Calculated properties

perturbation theory (r²SCAN) run on BiSc3S6 [#11] finished: high-frequency dielectric constant ε∞ used in the AMSET calculation = 9.2
perturbation theory (r²SCAN) run on ordered Ga0.5Al0.5Sb [#160] finished: high-frequency dielectric constant ε∞ used in the AMSET calculation = 12.7
perturbation theory (r²SCAN) run on Na2AgSb [#63] finished: high-frequency dielectric constant ε∞ used in the AMSET calculation = 10.2
perturbation theory (r²SCAN) run on AgMgInSe3 [#8] finished: high-frequency dielectric constant ε∞ used in the AMSET calculation = 6.4
perturbation theory (r²SCAN) run on Ag2ZnGeS4 [#7], temperature: 600, bands: hse06, carriers: electrons, doping: 19 finished: high-frequency dielectric constant ε∞ used in the AMSET calculation = 6.3
perturbation theory (r²SCAN) run on ordered In0.2Al0.8Sb [#44] finished: high-frequency dielectric constant ε∞ used in the AMSET calculation = 10.8
perturbation theory (r²SCAN) run on Cs4P2Se9 [C2/c] finished: high-frequency dielectric constant ε∞ used in the AMSET calculation = 4.5
perturbation theory (r²SCAN) run on wurtzite-stannite Cu2CdSiS4 finished: high-frequency dielectric constant ε∞ used in the AMSET calculation = 6.7
perturbation theory (r²SCAN) run on LaSb3S6 [#11] finished: high-frequency dielectric constant ε∞ used in the AMSET calculation = 8.8
perturbation theory (r²SCAN) run on ZnAl2O4 spinel finished: high-frequency dielectric constant ε∞ used in the AMSET calculation = 3.2
perturbation theory (r²SCAN) run on defect chalcopyrite ZnIn2Te4 finished: high-frequency dielectric constant ε∞ used in the AMSET calculation = 8.5
perturbation theory (r²SCAN) run on Cu2CdSiTe2S2 [#5] finished: high-frequency dielectric constant ε∞ used in the AMSET calculation = 8.7
perturbation theory (r²SCAN) run on Na2AuP [Cmcm] finished: high-frequency dielectric constant ε∞ used in the AMSET calculation = 11.3
perturbation theory (r²SCAN) run on BiAlTeO6 [#149] finished: high-frequency dielectric constant ε∞ used in the AMSET calculation = 4.4
perturbation theory (r²SCAN) run on GeSeS [#14] finished: high-frequency dielectric constant ε∞ used in the AMSET calculation = 5.7
perturbation theory (r²SCAN) run on Sn2SiS6 [#15] finished: high-frequency dielectric constant ε∞ used in the AMSET calculation = 5.3